Calculated properties

the reaction Al(CH3)2Cl* → Al(CH3)2* + Cl* on Al-terminated θ-CuAl2(001) precovered with 2.2 acac per nm² (1.83 nm² cell, acac: acetylacetonate) was studied in harmonic transition-state theory on RPBE//rev-vdW-DF2 (remark: the layer has a lower arrangement that the search missed; the saddle has no imaginary mode on a rigid slab; the surface itself rearranges; any barrier to entering the layer is left out; may be too fast, as any rise to the separated fragments isn't counted), where its log10 of the reactive sticking coefficient at 300 °C, neglecting site blocking by the layer equals -16.6. Within DFT-HSE06, a Si atom (bonded to 3 O at 1.62 to 1.63 Å and 1 C at 1.88 Å; 1.1 Å into the amorphous SiO2 from the interface at the C face (000-1) of 4H-SiC) in a stack of SiO2/4H-SiC structure (polar faces) after nitridation (remark: one small model of the interface) is found to have a ground-state Si partial charge from intrinsic atomic orbitals of 1.68 e. Bi_i in amorphous SiO2 (q = 0, mean over supercells) was studied in PBEsol on r²SCAN geometries (remark: not checked against measurements; a learned potential made the glass; charge or spin leaves the guest in some cells), where its diffusion barrier for 10 Å of travel starting at the global-minimum site equals 1.79 eV. Within transition-state theory on rev-vdW-DF2//r²SCAN+rVV10, H2 adsorbed on a full inhibitor layer of 1,2,4-triazole (bound by triazole + OH* → C2H2N3* + H2O; 3.4 per nm²) on a-SiO2 with an OH site density of 4.1 sites/nm² (1.45 nm² supercell) (remark: r2SCAN+rVV10 missed its lab check on layers' densities and losses; one patch of a glass that a learned potential made; the slab has a lower form) is found to have a lg(k_des/s⁻¹), molecular desorption, T = 150 °C of 12.8, a lg(k_des/s⁻¹), molecular desorption, T = 250 °C of 12.9, a lg(k_des/s⁻¹), molecular desorption, T = 350 °C of 13.0 and a lg(k_des/s⁻¹), molecular desorption, T = 450 °C of 13.0.